Simulation summary

hexagonal close-packed Ag was studied in revPBE, where its resistivity times mean free path, ρλ (in the basal plane) equals 8.535 10⁻¹⁶ Ω m² and its resistivity times mean free path, ρλ (along c) equals 9.175 10⁻¹⁶ Ω m².